clean Mo(110) surface, Si atom (bonded to N and 3 C) of intact adsorbed SiMe3(NMe2), θ = 0.89 nm⁻² by r2SCAN ΔSCF on r2SCAN+rVV10 geometries (remark: not checked against measurements; at best metastable, as a reacted form is lower) => initial-state part of the Si 2p3/2 shift (relative to Si bonded to N and 3 C in gaseous SiMe3(NMe2), after adding the adsorbate-free surface's work function) 2.10 eV
amorphous oxide of In and Ga in the atomic ratio 1:5, O atom (of a hydroxyl; neighbours Ga at 1.91 Å (which has 4 O), Ga at 1.97 Å (5 O); H at 0.999 Å; 1.0 Å from the defect) at interstitial H (charge +1; as a hydroxyl; nearest metals Ga at 2.3 Å, Ga at 2.4 Å, Ga at 2.5 Å, In at 3.1 Å and In at 3.2 Å) by LAK on r2SCAN geometries (remark: such values missed their lab check; a learned potential made the glass) => ¹⁷O quadrupole coupling constant (C_Q) 4.91 MHz, electric-field-gradient (EFG) asymmetry η 0.89
Si(001) with an overlayer of SiO2 (model 2), O atom (bonded to 2 Si at 1.62 to 1.73 Å with an angle of 126°; 2.3 Å from the defect's centre; 0.4 Å into the Si from the interface) at interstitial H (charge -1; 2.5 Å into the Si from the interface) in a stack by HSE06 (remark: one small model of the interface) => IAO partial charge on O in the ground state -0.93 e
an adatom of K on free-standing monolayer 2H-MoSe2 by HSE06 (remark: a further charge may be stable) => favored charge state with the Fermi energy at the gap centre 1 e, q_max (stable charge states) 1 e, q_min (stable charge states) 0.00 e
O interstitial in 5:1:3 (In:Ga:Zn) amorphous In-Ga-Zn oxide, at a site where it rests at charge 0 as a peroxide ion, with O bonded to Zn at 2.02 Å, Zn at 2.03 Å, In at 2.40 Å, and O bonded to In at 2.13 Å, In at 2.14 Å by HSE06 (remark: a learned potential made the glass; not checked against measurements, and a related check on crystals missed; the RPA puts such levels lower in energy; one site in one model; includes a lasting rearrangement of the glass) => (2-/0) transition level below the conduction band 0.72 eV
gaseous RhMeF2⁺, quartet, cation of: difluoro(methyl)rhodium by ωB97X-D3(BJ) => ZPVE 1.098 eV, min. harmonic vib. freq. 80 cm-1, highest normal-mode frequency (harmonic) 3228 cm-1
(001) face of bare monoclinic WO3, ordered monolayer of the carboxylic acid C12H24O3 (R-COOH → RCOO* + H*, R = 11-hydroxyundecyl, H* on a surface anion), molecular coverage 1.84 nm⁻², 1 per periodic cell by r2SCAN+rVV10 on rev-vdW-DF2 geometries (remark: not checked against measurements; protons moved, so the layer isn't quite the equation's product) => reaction energy per molecule relative to the uncoated surface and gas-phase molecules (negative = favorable) -2.22 eV
cubic ruthenium monoaluminide (RuAl) (Pm-3m), vacancy-mediated migration of Pt, replacing aluminum, paired with a vacancy on the Al sublattice, rich limits from elemental solids or vacancy formation energy falling to zero, secondary compounds ignored by RPBE on r2SCAN geometries (remark: the same calculation in r2SCAN missed its lab check; a lower, disordered structure isn't counted; a structure wasn't relaxed in its final electronic state; an upper bound; the vacancy wasn't relaxed in its final electronic state; diffusion in real samples may be far faster) => diffusion activation energy at the equilibrium vacancy concentration under Ru-rich conditions 4.92 eV, diffusion activation energy at the equilibrium vacancy concentration under Al-rich conditions 6.19 eV
HfO2 in the tetragonal P42/nmc structure with Mg replacing 3.12% of the cations, charge-balanced by vacancies on 1.56% of the O sites, coherent with the (111) plane of the polar phase at -2% biaxial strain, in its own most stable orientation, one SQS supercell (Hf31MgO63) by r2SCAN+rVV10 (remark: the tetragonal cell is distorted, and is tetragonal only on average) => mean atomic charge of Mg from Bader analysis 1.77 e, mean atomic charge of Hf from Bader analysis 2.73 e, mean atomic charge of O from Bader analysis -1.37 e
hexagonal carborundum (SiC) (P63mc), primary knock-on silicon atom, polytype 4H, site: one of the inequivalent positions, coordination: 4 C, cell: 192 atoms at 0 K, recoil: ≈3° off a bond axis and toward that neighbor, angle to closest bond direction: 3°, angle to c: 109°, impact parameter: 0.1 Å to C lying 1.9 Å ahead, recoil energy: 22.6 eV, one run by r2SCAN molecular dynamics => kinetic energy of the primary knock-on atom at 37.84 fs 0.36 eV, kinetic energy of the primary knock-on atom at 55.08 fs 1.04 eV, kinetic energy of the primary knock-on atom at 83.94 fs 0.35 eV, kinetic energy of the primary knock-on atom at 124.76 fs 0.19 eV, kinetic energy of the primary knock-on atom at 186.19 fs 0.06 eV, kinetic energy of the primary knock-on atom at 276.23 fs 0.07 eV
wurtzite AlN with Mg on 12.5% of the cation sites and Zr on 12.5% of the cation sites, with the dopants confined to every second basal plane, stress-free, Al36Mg6Zr6N48 cell by HSE06 (remark: not checked against measurements) => unit-cell parameter a 3.200 angstrom, c-axis lattice constant 5.057 angstrom
anatase (titania), H_{i} center, atoms exchanged with reservoirs of the pure elements by rev-vdW-DF2 with HSE06 band edges (remark: not checked against measurements) => formation energy for EF in the middle of the band gap -1.13 eV, preferred defect charge q with the electron chemical potential at mid-gap 1 e
cubic yttrium(III) oxide (Ia-3), C_{i} center, dopant-favourable growth limit, μ_C − μ_C(elemental) = 0 eV by r2SCAN with HSE06 band edges (remark: a lower state may be missing; an unsure finite-size correction; not checked against measurements) => defect formation energy of the +4 charge state for EF at the valence band edge -5.84 eV
monoclinic indium gallium zinc oxide (InGaZnO4) (P2/m), Rh_{Ga} center, ordered-cation model, N↑ − N↓ equivalent to 2 μB at q = 0 and 1 μB at q = -1 by r2SCAN (remark: one charge would lose its carrier to a band; from an extrapolated curve; such values missed their lab check) => lattice relaxation energy in charge state -1, starting from the relaxed structure of charge state 0 0.82 eV, S (q = -1, from the q = 0 geometry) 34
removal of one neutral fluorine atom from gaseous MoF2Cl2⁻ to leave MoFCl2⁻ by ωB97M-V//ωB97X-D3(BJ) (remark: not checked against measurements) => energy change on dissociation at 0 K 5.10 eV
single Al atom adsorbed on unsupported monolayer h-BN with an O-substituted B vacancy (3 rim sites occupied by O) by RPBE on r2SCAN+rVV10 geometries (remark: the same calculation in r2SCAN+rVV10 missed its lab check) => depth of the deepest binding site below the free-atom energy (positive if bound) 0.00 eV, ΔETS for atom permeation, referenced to the gas-phase atom 1.34 eV, energy at the most stable site relative to an adatom on the pristine sheet -0.04 eV, ΔETS for passing through the sheet (ref. adatom on pristine sheet) 1.30 eV